Computed values

- a shorted capacitor of polar (Pca21) Hf0.5Zr0.5O2 (001) between Mo(110) electrodes, 8 cation planes thick, ordered alloy, bcc Mo strained to fit the film, abrupt single-domain model, polarization counted from cubic fluorite, with Y in place of all the outermost cations and 1/2 O removed for each outermost cation at its top interface: r2SCAN+rVV10 (remark: not checked against measurements) ΔΦBn (mean of top and bottom interfaces, up minus down polarization) -1.03 eV, areal energy difference ΔE/A (polarised up minus polarised down) -0.70 J/m2, top-electrode voltage that equalises the energies of the two polarisation states (to first order) 0.88 V
- a shorted capacitor of polar (Pca21) Hf0.5Zr0.5O2 (001) between W(110) electrodes, 8 cation planes thick, ordered alloy, bcc W strained to fit the film, abrupt single-domain model, polarization counted from cubic fluorite, with Y in place of all the outermost cations and 1/2 O removed for each outermost cation at its top interface: PBEsol on r2SCAN+rVV10 geometries (remark: not checked against measurements) ΔΦBn (mean of top and bottom interfaces, up minus down polarization) -0.95 eV, areal energy difference ΔE/A (polarised up minus polarised down) -0.31 J/m2